{"compound": "adsorbed CH2 on Ru(0001)", "method": "rev-vdW-DF2", "closest C(ads)–Ru(surf) contact [angstrom]": 2.07, "closest H(ads)–Ru(surf) contact [angstrom]": 1.82, "longest C-H bond length in the adsorbate [angstrom]": 1.22}